{"formula": "dissociation step *CH2C(O)CHCO → *CH2C(CH)O + *CO on the (111) facet of Ni", "xc": "rev-vdW-DF2", "r‡(C–C), breaking bond [angstrom]": 1.86, "ν‡ (magnitude of the imaginary frequency, fixed slab) [cm^-1]": 426, "q_Bader(ads) at the TS [e]": -1.09, "zero-point vibrational energy correction to the forward reaction barrier [eV]": -0.06}
{"formula": "low-density a-InGaZnO4 model with ρ = 5.24 g·cm⁻³", "case": "O atom (bonded to 2 In and 1 Ga at 1.89 to 2.18 Å), quenched structure 3, no defects", "xc": "r²SCAN", "remark": "such values missed their lab check; a learned potential made the glass", "¹⁷O quadrupolar coupling constant C_Q [MHz]": 4.74, "asymmetry parameter η of the electric field gradient tensor": 0.47}